Simulation summary

a-InGaZnO<sub>4</sub> obtained at a quenching rate of 270 K ps⁻¹, O atom (neighbours In at 2.11 Å (which has 5 O), In at 2.25 Å (6 O), In at 2.27 Å (6 O), In at 2.39 Å (6 O)), non-defective cell, melt-quench realization 3, spectrum broadened by 1 eV, photon energies calibrated using the experimental ZnO peak; r2SCAN with a full core hole (remark: such values missed their lab check; a learned potential made the glass); onset of the O K-edge absorption (where the cross-section reaches 0.25 Mb) 531.31 eV; centroid of the O K-edge absorption (over 528 to 548 eV) 537.90 eV; peak energy of the O K-edge absorption (1st of 3 peaks) 532.9 eV; peak energy of the O K-edge absorption (2nd of 3 peaks) 537.3 eV; peak energy of the O K-edge absorption (3rd of 3 peaks) 545.7 eV
a-In–Ga–Zn–O with cation ratio In:Ga:Zn = 4:1:1, O atom (neighbours In at 2.03 Å (which has 5 O), In at 2.09 Å (5 O), In at 2.19 Å (6 O); 2.68 Å from the defect) at an O vacancy (charge +2; the missing O was bonded to 3 In and 1 Ga; nearest metals Ga at 2.1 Å, In at 2.5 Å, In at 2.5 Å, In at 2.6 Å and Zn at 2.8 Å), spectral broadening 1 eV, measured ZnO peak used as the energy calibration standard; r2SCAN with a full core hole (remark: such values missed their lab check; a learned potential made the glass); onset of the O K-edge absorption (where the cross-section reaches 0.25 Mb) 530.72 eV; centroid of the O K-edge absorption (over 528 to 548 eV) 538.11 eV; peak energy of the O K-edge absorption (1st of 3 peaks) 531.7 eV; peak energy of the O K-edge absorption (2nd of 3 peaks) 536.8 eV; peak energy of the O K-edge absorption (3rd of 3 peaks) 538.6 eV
a-In–Ga–Zn–O with cation ratio In:Ga:Zn = 1:1:4, O atom (neighbours Ga at 1.87 Å (which has 4 O), Zn at 1.95 Å (4 O), Zn at 2.03 Å (5 O), Zn at 2.20 Å (5 O); 3.74 Å from the defect) at an O vacancy (charge +2; the missing O was bonded to 1 In, 1 Ga and 1 Zn; nearest metals Ga at 1.9 Å, In at 2.1 Å, Zn at 2.3 Å, Zn at 3.2 Å and Zn at 3.3 Å), spectral broadening 1 eV, measured ZnO peak used as the energy calibration standard; LAK with a full core hole on r2SCAN geometries (remark: such values missed their lab check; a learned potential made the glass; includes a lasting rearrangement of the glass); onset of the O K-edge absorption (where the cross-section reaches 0.25 Mb) 532.36 eV; centroid of the O K-edge absorption (over 528 to 548 eV) 538.83 eV; peak energy of the O K-edge absorption (1st of 2 peaks) 534.4 eV; peak energy of the O K-edge absorption (2nd of 2 peaks) 544.8 eV
a-In–Ga–Zn–O with cation ratio In:Ga:Zn = 3:1:1, O atom (of a hydroxyl; neighbours In at 2.13 Å (which has 6 O), In at 2.18 Å (6 O), In at 2.25 Å (6 O); H at 0.975 Å; 0.98 Å from the defect) at interstitial H (charge +1; as a hydroxyl; nearest metals In at 2.4 Å, In at 2.5 Å, In at 2.6 Å, Ga at 3.1 Å and In at 3.1 Å), spectral broadening 1 eV, measured ZnO peak used as the energy calibration standard; LAK with a full core hole on r2SCAN geometries (remark: such values missed their lab check; a learned potential made the glass); onset of the O K-edge absorption (where the cross-section reaches 0.25 Mb) 534.08 eV; centroid of the O K-edge absorption (over 528 to 548 eV) 539.44 eV; peak energy of the O K-edge absorption (1st of 2 peaks) 536.0 eV; peak energy of the O K-edge absorption (2nd of 2 peaks) 539.7 eV
amorphous In-Ga-O with In:Ga = 1:1, O atom (neighbours Ga at 1.82 Å (which has 5 O), In at 2.04 Å (6 O), In at 2.13 Å (6 O)), lower-energy rearrangement of defect-free quenched sample 2, with a broadening of 1 eV, photon energies calibrated to the peak measured for ZnO; LAK with a full core hole on r2SCAN geometries (remark: such values missed their lab check; a learned potential made the glass); onset of the O K-edge absorption (where the cross-section reaches 0.25 Mb) 532.16 eV; centroid of the O K-edge absorption (over 528 to 548 eV) 538.52 eV; peak energy of the O K-edge absorption (1st of 3 peaks) 534.7 eV; peak energy of the O K-edge absorption (2nd of 3 peaks) 538.4 eV; peak energy of the O K-edge absorption (3rd of 3 peaks) 544.1 eV
amorphous In-Zn-O with In:Zn = 1:1, O atom (neighbours Zn at 1.92 Å (which has 4 O), Zn at 1.92 Å (4 O), In at 2.24 Å (5 O), In at 2.44 Å (6 O)), non-defective cell, melt-quench realization 2, spectrum broadened by 1 eV, photon energies calibrated using the experimental ZnO peak; LAK with a full core hole on r2SCAN geometries (remark: such values missed their lab check; a learned potential made the glass); onset of the O K-edge absorption (where the cross-section reaches 0.25 Mb) 531.64 eV; centroid of the O K-edge absorption (over 528 to 548 eV) 538.33 eV; peak energy of the O K-edge absorption (1st of 3 peaks) 533.6 eV; peak energy of the O K-edge absorption (2nd of 3 peaks) 535.5 eV; peak energy of the O K-edge absorption (3rd of 3 peaks) 545.1 eV
a-In–Ga–Zn–O with cation ratio In:Ga:Zn = 4:2:3, O atom (neighbours Ga at 1.89 Å (which has 4 O), Zn at 1.98 Å (4 O), Zn at 2.01 Å (4 O), Zn at 2.03 Å (5 O)), non-defective cell, melt-quench realization 2, spectrum broadened by 1 eV, photon energies calibrated using the experimental ZnO peak; LAK with a full core hole on r2SCAN geometries (remark: such values missed their lab check; a learned potential made the glass); onset of the O K-edge absorption (where the cross-section reaches 0.25 Mb) 532.43 eV; centroid of the O K-edge absorption (over 528 to 548 eV) 538.52 eV; peak energy of the O K-edge absorption (the only peak) 534.8 eV
amorphous In-Ga-Zn oxide (In:Ga:Zn = 5:1:6), O atom (neighbours Zn at 1.91 Å (which has 4 O), In at 2.12 Å (6 O), In at 2.22 Å (6 O), In at 2.51 Å (6 O)), defect-free, quenched sample 3, rearranged to a lower form, 1 eV broadening, energy scale calibrated to ZnO's measured peak; r2SCAN with a full core hole (remark: such values missed their lab check; a learned potential made the glass); onset of the O K-edge absorption (where the cross-section reaches 0.25 Mb) 531.69 eV; centroid of the O K-edge absorption (over 528 to 548 eV) 538.13 eV; peak energy of the O K-edge absorption (1st of 4 peaks) 533.4 eV; peak energy of the O K-edge absorption (2nd of 4 peaks) 537.5 eV; peak energy of the O K-edge absorption (3rd of 4 peaks) 539.0 eV; peak energy of the O K-edge absorption (4th of 4 peaks) 545.3 eV
a-In<sub>2</sub>O<sub>3</sub>, O atom (neighbours In at 2.15 Å (which has 5 O), In at 2.15 Å (5 O), In at 2.18 Å (5 O), In at 2.41 Å (5 O)), non-defective cell, melt-quench realization 2, spectrum broadened by 1 eV, photon energies calibrated using the experimental ZnO peak; r2SCAN with a full core hole (remark: such values missed their lab check; a learned potential made the glass); onset of the O K-edge absorption (where the cross-section reaches 0.25 Mb) 531.25 eV; centroid of the O K-edge absorption (over 528 to 548 eV) 538.55 eV; peak energy of the O K-edge absorption (1st of 3 peaks) 532.8 eV; peak energy of the O K-edge absorption (2nd of 3 peaks) 537.9 eV; peak energy of the O K-edge absorption (3rd of 3 peaks) 544.4 eV
amorphous In-Zn-O with In:Zn = 1:3, O atom (of a hydroxyl; neighbours Zn at 2.05 Å (which has 4 O), Zn at 2.06 Å (4 O), Zn at 2.08 Å (5 O); H at 0.985 Å; 0.98 Å from the defect) at interstitial H (charge +1; as a hydroxyl; nearest metals Zn at 2.5 Å, Zn at 2.5 Å, Zn at 2.6 Å, Zn at 2.6 Å and Zn at 2.6 Å), spectral broadening 1 eV, measured ZnO peak used as the energy calibration standard; LAK with a full core hole on r2SCAN geometries (remark: such values missed their lab check; a learned potential made the glass; includes a lasting rearrangement of the glass); onset of the O K-edge absorption (where the cross-section reaches 0.25 Mb) 533.88 eV; centroid of the O K-edge absorption (over 528 to 548 eV) 539.55 eV; peak energy of the O K-edge absorption (1st of 2 peaks) 538.1 eV; peak energy of the O K-edge absorption (2nd of 2 peaks) 544.3 eV
a-In–Ga–Zn–O with cation ratio In:Ga:Zn = 1:3:6, O atom (of those within 4 Å) whose 1s level changes most at an O vacancy (charge +2); r2SCAN with a full core hole (remark: such values missed their lab check; a learned potential made the glass; some sites aren't minima in HSE06; some sites include a lasting rearrangement of the glass); onset of the O K-edge absorption (where the cross-section reaches 0.25 Mb, with 1 eV broadening, calibrated to ZnO's measured peak, mean over 17 sites) 531.99 eV; onset of the O K-edge absorption (where the cross-section reaches 0.25 Mb, with 1 eV broadening, calibrated to ZnO's measured peak, lowest of 17 sites) 530.95 eV; onset of the O K-edge absorption (where the cross-section reaches 0.25 Mb, with 1 eV broadening, calibrated to ZnO's measured peak, highest of 17 sites) 532.54 eV; scatter (1σ) of the onset of the O K-edge absorption (over 17 sites) 0.45 eV; onset of the O K-edge absorption (where the cross-section reaches 0.25 Mb, with 1 eV broadening, calibrated to ZnO's measured peak, mean over the 3 sites where it's bonded to 2 Ga and 1 Zn) 532.23 eV; onset of the O K-edge absorption (where the cross-section reaches 0.25 Mb, with 1 eV broadening, calibrated to ZnO's measured peak, mean over the 3 sites where it's bonded to 1 In, 1 Ga and 1 Zn) 531.67 eV
a-In–Ga–Zn–O with cation ratio In:Ga:Zn = 1:2:1, O atom (neighbours Ga at 1.92 Å (which has 4 O), Zn at 1.99 Å (4 O), Ga at 2.06 Å (3 O), In at 2.39 Å (6 O); 3.6 Å from the defect) at an O vacancy (charge 0; the missing O was bonded to 3 Ga; nearest metals Ga at 1.6 Å, Ga at 1.8 Å, Ga at 2.4 Å, Zn at 2.7 Å and Ga at 3.5 Å), spectral broadening 1 eV, measured ZnO peak used as the energy calibration standard; LAK with a full core hole on r2SCAN geometries (remark: such values missed their lab check; a learned potential made the glass); onset of the O K-edge absorption (where the cross-section reaches 0.25 Mb) 532.66 eV; centroid of the O K-edge absorption (over 528 to 548 eV) 537.98 eV; peak energy of the O K-edge absorption (1st of 2 peaks) 534.3 eV; peak energy of the O K-edge absorption (2nd of 2 peaks) 537.4 eV
a-In–Ga–Zn–O with cation ratio In:Ga:Zn = 5:1:3, O atom (of a hydroxyl; neighbours In at 2.21 Å (which has 6 O), In at 2.33 Å (6 O), In at 2.44 Å (5 O); H at 1.005 Å; 1.01 Å from the defect) at interstitial H (charge +1; as a hydroxyl; nearest metals In at 2.5 Å, In at 2.6 Å, In at 2.7 Å, In at 2.7 Å and In at 3.0 Å), spectral broadening 1 eV, measured ZnO peak used as the energy calibration standard; r2SCAN with a full core hole (remark: such values missed their lab check; a learned potential made the glass); onset of the O K-edge absorption (where the cross-section reaches 0.25 Mb) 532.72 eV; centroid of the O K-edge absorption (over 528 to 548 eV) 538.89 eV; peak energy of the O K-edge absorption (1st of 2 peaks) 534.2 eV; peak energy of the O K-edge absorption (2nd of 2 peaks) 539.0 eV